Simulation summary

Q: What does ωB97M-V/SMD//B3LYP-D4 give for the aqueous oxidation of the Si-Ge bond of Si(GeH3)(OH)2-GeH3 (a cluster model of SiGe) by H2SO5 (3 further explicit waters, etchant at 1 mol/L, its parts already together, multistep oxidation) (remark: this method missed its lab check)?
A: The E_elec(RC) rel. to isolated reactants is -49.2 kJ mol⁻¹, the TS1 electronic energy relative to infinitely separated reactants (Si-O bond forming, H transferring) is 5.0 kJ mol⁻¹, the electronic energy of INT (adduct) relative to infinitely separated reactants is -10.6 kJ mol⁻¹, the electronic energy of the second transition state relative to the separated reactants (Ge-O forms, Si-Ge breaks, O-O breaks and 2 H transfers) is 30.0 kJ/mol and the electronic energy of the post-reactive complex measured from the reactants at infinite separation is -537.3 kJ mol⁻¹.

Q: What does PBEsol + Landauer transport give for N at the Σ7 (321)[-111] symmetric tilt grain boundary in fcc Ir (interstitial, 3.62 solute atoms per nm²) (remark: the same calculation in r2SCAN missed its lab check on pure metals' clean boundaries; may not be converged)?
A: The solute-induced increase in specific grain boundary resistance is -0.055 fΩ m², the resistance-area product is 0.669 fΩ m², the mean electron reflectivity is 57.4 % and the Landauer G/A is 0.8586 ×10¹⁵ S/m².

Task: estimate the r2SCAN+rVV10 result for the removal of one surface atom as H2O(g) on surface formed by adsorbing HBr on bare rutile SnO2(110) at an areal density of 1.6 nm⁻² (1.29 nm² cell) (remark: not checked against measurements; an upper bound; sensitive to the slab's thickness).
Answer: removal energy of the most easily removed site found, with surface species providing any ligands 4.94 eV

Task: estimate the optB86b-vdW on r2SCAN geometries result for substitutional zinc on the tantalum site in ditantalum nitride (No. 162) (rich limits set by the pure elements or spontaneous vacancies, ignoring other compounds) (remark: not checked against measurements).
Answer: dissolution energy of Zn from bulk Zn (Ta-rich) 2.32 eV and dissolution energy of Zn from bulk Zn (N-rich) 0.77 eV

Task: estimate the harmonic transition-state theory on rev-vdW-DF2 result for the reaction Al(iPr-amd)I* → Al(iPr-amd)* + I* on Al-terminated NiAl(100) (iPr-amd: N,N'-diisopropylacetamidinate) (remark: this method missed its lab check on barriers; the barrier may be far too high, as the top wasn't joined to the reactant; no saddle, as the path falls straight to the products).
Answer: log10 k_fwd (s⁻¹) at 200 °C 8.9, log10 k_fwd (s⁻¹) at 300 °C 9.6, log10 k_fwd (s⁻¹) at 400 °C 10.0 and log10 of the reverse rate coefficient in s⁻¹ per surface site at 300 °C, for unit coverages of the reacting species 7.0

Task: estimate the LDA result for a bilayer of H-MoSTe (Te-Mo-S from the bottom) on H-MoSTe (S-Mo-Te from the bottom) midway between AbA BaB and AbA CbC stacking (sites lettered from the bottom, anions in capitals) (remark: not checked against measurements).
Answer: total energy referenced to the AbA BaB-stacked structure 50.54 meV per unit cell and interlayer separation measured between the facing planes of atoms 3.696 Å

Task: estimate the r²SCAN result for the Mn-F pair (Mn on Cu's site and F on Cu's site) in Cu (Fm-3m) (108-site supercell, 2.01 Å apart, on lattice sites 2.53 Å apart, sharing 4 host neighbours).
Answer: relaxation volume difference ΔΩ_rel (pair minus sum of isolated defects) 0.9 Å³, maximum host-atom displacement 0.12 Å, net Bader charge of manganese 0.86 e, shortest Mn-Cu interatomic distance 2.56 Å, displacement of Mn from the ideal lattice site 0.02 Å and net Bader charge of fluorine -0.76 e

Task: estimate the transition-state theory on PBEsol result for Hf/Hf(0001), single adatom at an A-type step (remark: the same calculation in r2SCAN+rVV10 missed its lab check on barriers; the search for paths was incomplete; the prefactor is assumed, and may be tenfold off).
Answer: step-edge exchange rate per path for adatom descent at 25 °C 99 s⁻¹, step-edge exchange rate per path for adatom descent at 100 °C 10000 s⁻¹, step-edge exchange rate per path for adatom descent at 250 °C 2e+06 s⁻¹ and step-edge exchange rate per path for adatom descent at 400 °C 3.7e+07 s⁻¹

Q: What does HSE06 give for substitutional nitrogen on the oxygen site adjacent to substitutional strontium on the hafnium site in monoclinic hafnium oxide (No. 14) (charge +2, spin 1/2, on the O site with 3 Hf at a mean 2.08 Å, about C1 symmetry, nucleus: N with 2 O at 1.34 to 1.38 Å, 3 Hf at 2.44 to 2.91 Å and 1 Sr at 2.99 Å, part of the defect and with the most spin)?
A: The atomic p spin population ρp (PAW sphere) is 0.507 electrons.

Task: estimate the ωB97M-V/SMD//B3LYP-D4 result for aqueous Al-O scission with H3PO4 as the etching species (AlCl2(H2O)-OAl(OH)2(H2O) cluster for Al2O3) (3 further explicit waters, etchant at 1 mol/L, a path on which the metal first binds the new group) (remark: this method missed its lab check; the metal has fewer neighbors than in many solids, so may react far more easily than its film; the metal may hold too few waters; ωB97M-V's barriers on metals are below measured ones; forms with a further bridge, which can be much lower, were left out).
Answer: gas-phase electronic term ΔE‡_gas of the Gibbs energy of activation at 25 °C 290.1 kJ mol⁻¹, implicit solvation contribution to the free energy barrier at 25 °C -267.7 kJ mol⁻¹, zero-point correction to the Gibbs free energy barrier at 25 °C 7.7 kJ mol⁻¹, thermal enthalpy contribution to the Gibbs free energy of activation at 25 °C -3.3 kJ mol⁻¹ and entropic barrier −TΔS‡ at 25 °C 6.0 kJ mol⁻¹

Task: estimate the r2SCAN+rVV10 result for the removal of one surface atom as H2O(g) on hydroxylated (010) face of beta-Ga2O3, bearing 5.8 terminal and 5.8 bridging OH per square nanometer, onto which 2.9 HF per square nanometer have been adsorbed (1.37 nm² cell) (remark: not checked against measurements; an upper bound; the starting surface has a lower form).
Answer: removal energy of the most easily removed site found, with surface species providing any ligands 1.07 eV

Q: What does HSE06 on r2SCAN geometries give for a Zn atom (bonded to 4 O at 1.93 to 2.06 Å) in amorphous In-Ga-Zn oxide (In:Ga:Zn = 2:3:1) (defect-free, quenched sample 8) (remark: such values missed their lab check; a learned potential made the glass)?
A: The zinc-67 quadrupolar coupling C_Q is 19.5 MHz.

Q: What does DD-r2SCAN give for substitutional phosphorus on the carbon site adjacent to a vacancy on the carbon sublattice in 4H-silicon carbide (on the hexagonal site of C and the hexagonal site of C, net spin 1 μB at charge 0 and 0 μB at charge -1) (remark: one charge is never the lowest (negative U); the carrier changes its orbital on the way; from an extrapolated curve; such barriers missed their lab check, and real ones can be far lower)?
A: The Eb,p (classical, CC diagram, q = -1 before capture) is 1.97 eV.

Q: What does r2SCAN ΔSCF on r2SCAN+rVV10 geometries give for an N atom (in C9H17N2Zr; bonded to 2 C and Zr; accepting an H bond from N; one of 2 alike) of the adsorbed product of the step N-H* + ZrCp(NMe2)3 → N-Zr(C5H5)(NMe2)2* + HNMe2 on AlN(10-10), with one NH2 on each top Al and one H on each top N (coverage 1.08 per nm²) (remark: its lab check passed, but had no case like this; the product may have lower forms)?
A: The N 1s core ionization energy (relative to the vacuum level of the surface with no adsorbate, calibrated using one experimental peak) is 401.28 eV, the N 1s chemical shift referenced to the substrate's own N 1s line is 0.41 eV, the initial-state contribution to the N 1s core-level shift relative to the substrate peak is 0.03 eV and the final-state (screening) contribution to the N 1s binding energy shift from the substrate line is 0.38 eV.

Q: What does LDA give for La-doped polar orthorhombic HfO2 (Pca2₁) with La on 6.25% of cation sites and charge-compensating vacancies on 1.56% of O sites ((111) film at +1% biaxial strain, one quasi-random Hf30La2O63 cell, lowest unconstrained path found for polarization reversal in 32 formula units) (remark: not checked against measurements)?
A: The transition-state energy for polarization switching, relative to the initial polar state is 48.5 meV per formula unit.

Q: What does r²SCAN give for the O interstitial near the interfaces of a Hf0.5Zr0.5O2/SiO2/Si(001) gate stack (1.5 Å into the amorphous SiO2 from interface 2, the first interface of SiO2 with Hf0.5Zr0.5O2, bonded to 1 O + 1 Si at charge 0, bonded to 2 Si at charge -2) (remark: one site in one model; shallow levels aren't counted)?
A: The q for all EF within the Si band gap is -2 e.

Task: estimate the r²SCAN result for an In atom (bonded to 5 O; 2.64 Å from the defect) at interstitial H (charge +1; as a hydroxyl; nearest metals In at 2.6 Å, In at 2.6 Å, Zn at 2.7 Å, Zn at 2.7 Å and In at 3.0 Å) in amorphous In-Ga-Zn oxide (In:Ga:Zn = 5:1:6) (remark: such values missed their lab check, which had only other elements; a learned potential made the glass).
Answer: ¹¹⁵In C_Q -102 MHz and asymmetry parameter η of the electric field gradient tensor 0.32

Q: What does r2SCAN on HSE06 geometries give for substitutional aluminum on the silicon site adjacent to a nitrogen-on-oxygen antisite in disilicon dinitride oxide (No. 36) (charge 0, spin 1, about C1 symmetry, nucleus: O with 2 Si at 1.62 to 1.63 Å, 5.16 Å from the atom with the most spin) (remark: in a test radical the isotropic part was over 25% off the all-electron value)?
A: The ¹⁷O Fermi contact term is -1.66 MHz and the anisotropic part b of the ¹⁷O hyperfine interaction (A∥ = a_iso + 2b) is -0.33 MHz.

Task: estimate the rev-vdW-DF2 result for an ordered monolayer of the alcohol C10H5F17O (R-OH → RO* + H*, R = 1H,1H,2H,2H-perfluorodecyl, H* on a surface anion) on bare rutile GeO2(110) (2.24 molecules per nm², 2 per cell) (remark: this kind of calculation missed its lab check; sensitive to the slab's thickness; such tilts were far too large).
Answer: average cant angle of the tails, measured from the surface normal 49 degrees

Q: What does LAK on r2SCAN geometries give for an In atom (with a share of the trapped electrons; neighbours O at 2.17, 2.18, 2.28, 2.31 and 2.44 Å; nearest metal In at 2.78 Å; 4.45 Å from the defect) at interstitial H (charge -1; as a hydroxyl; nearest metals In at 2.5 Å, In at 2.5 Å, In at 2.7 Å, Zn at 2.8 Å and In at 2.9 Å) in amorphous In-Zn mixed oxide with a molar In-to-Zn ratio of 1:1 (remark: such values missed their lab check, which had only other elements; a learned potential made the glass; it may ionize in a larger cell; metals trap two of the electrons, and in HSE06 such forms are almost never as stable as charge +1)?
A: The ¹¹⁵In C_Q is -253 MHz and the asymmetry parameter η of the electric field gradient tensor is 0.64.

Task: estimate the r2SCAN on r2SCAN+rVV10 geometries result for an N atom (bonded to 2 H and C, and to Ru of the surface) of intact adsorbed MeNH2 on Ru(0001), with a quarter layer of O in hcp hollows (2×2) (coverage 0.99 per nm²).
Answer: Bader charge on N in the ground state -1.19 e, q_Bader(N) with the core hole (hole charge included) -1.27 e and Bader electrons gained by the adsorbate upon core-hole creation (overestimates the charge transfer) 0.37

Q: What does HSE06 give for Si on Hf's site next to Y on Hf's site in HfSiO4 (I41/amd) (charge 0, spin 1/2, about Cs symmetry, nucleus: Si with 4 O at 1.59 to 1.70 Å, 1.7 Å from the atom with the most spin) (remark: a lower, rearranged state exists)?
A: The spin density integrated over the atom's Voronoi cell is -0.007 electrons, the integrated s spin density inside the atomic PAW sphere is -0.004 electrons, the atomic p spin population ρp (PAW sphere) is -0.010 electrons and the d-orbital spin population in the atom's PAW sphere is 0.001 electrons.

Task: estimate the r²SCAN result for the C54 TiSi2(001)/Ru(0001) coincidence interface with W at a substitutional Si site (one solute atom per 0.79 nm², matched at 1:3 surface cells, rotated by 29.9°, Ru strained by 2% and 1.4%, with a the shortest axis and c the longest) (remark: not checked against measurements; an idealized interface, with no sites tried inside the Ru).
Answer: E_seg at the most stable segregation site, relative to a substitutional site in bulk TiSi2 (negative if bound) -0.68 eV

Q: What does LAK on r2SCAN geometries give for an O atom (bonded to 2 Ga and 1 Zn; 3.19 Å from the defect) at an O vacancy (charge 0; the missing O was bonded to 3 Ga; nearest metals Ga at 1.4 Å, Ga at 1.5 Å, Ga at 2.8 Å, Ga at 3.4 Å and Ga at 3.6 Å) in amorphous Ga-Zn mixed oxide with a molar Ga-to-Zn ratio of 2:1 (remark: such values missed their lab check; a learned potential made the glass; includes a lasting rearrangement of the glass; the sign means little, as η is near 1)?
A: The ¹⁷O C_Q is -4.90 MHz.